First-principles data

Within DFT-PBEsol, orthorhombic SnGe₂C₄Si [Aem2] is found to have an energy relative to the I-4 order of 5.261 meV/atom.

tetragonal NaBaAgHfS₄ [P-42c] was studied in DFT-HSE06, where its energy relative to the I-4 order equals 5.859 meV/atom.